Calculated properties

DD-RSH-CAM predicts that interstitial Ta in rutile TiO2 [P42/mnm] (remark: the guest may have taken a host atom's site; this charge state isn't settled) has a nearest-neighbour Ta–O distance, charge state +5 of 1.87 Å, a nearest-neighbour Ta–O distance, charge state +4 of 1.87 Å and a nearest-neighbour Ta–O distance, charge state +3 of 1.87 Å.

r2SCAN molecular dynamics gives the recoil ejection of F from the surface of (100) face of silicon, 2×1 reconstructed and covered with one chlorine per dimer atom, after 3.4 chlorine atoms per square nanometer are swapped for fluorine (individual trajectory of fluorine recoiling perpendicularly outward from 0.42 Å below the slab's highest atom, initial kinetic energy 6.889 eV, 1 F–Si bond to the surface, 0 K, 1.18 nm² cell) a force on F at 6.74 fs (positive back toward the surface) of 4.06 eV/Å, a force on F at 14.9 fs (positive back toward the surface) of 3.15 eV/Å, a force on F at 25.32 fs (positive back toward the surface) of 1.98 eV/Å, a force on F at 36.3 fs (positive back toward the surface) of 1.18 eV/Å, a force on F at 52.45 fs (positive back toward the surface) of 0.43 eV/Å and a force on F at 71.13 fs (positive back toward the surface) of 0.12 eV/Å.

optB88-vdW//rev-vdW-DF2 gives Si3H8(ads) → SiH3SiHSiH3(ads) + H(ads) on hexagonal MoSi2(10-11) (Si termination) (remark: not checked against measurements) an energy of reaction with all species adsorbed separately of -1.01 eV.

r2SCAN+rVV10 gives a C atom (in C2F3O2; bonded to 3 F and C) of the adsorbed product of the step OH* + CF3COOH → O2CCF3* + H2O on hydroxylated α-Al2O3(0001) termination with 15.3 μ-OH/nm² (adsorbed at an areal density of 0.73/nm²) (remark: the product may have lower forms) a minimum C–F bond length of 1.33 Å, a maximum bond distance r_max(C–F) of 1.35 Å, a bonded C–C distance of 1.57 Å and a height above the topmost non-hydrogen atom of the adsorbate-free surface of 2.6 Å.